{"compound": "trigonal ordered Sn0.5Ge0.5Se2", "space_group": "P-3m1", "system": "1:1 superlattice", "method": "PBE+D3(BJ)", "density [g/cm³]": 5.909, "mean distance to the nearest neighbour [Å]": 2.657, "lattice constant a [Å]": 3.731, "lattice constant c [Å]": 11.82, "mean distance from Sn to its 6 nearest neighbours [Å]": 2.703, "mean distance from Ge to its 6 nearest neighbours [Å]": 2.611}
{"compound": "VSSe", "system": "sheet, two layers, turned 180°, Se over V", "method": "DFT (LDA)", "net moment [μB/atom]": 0.00}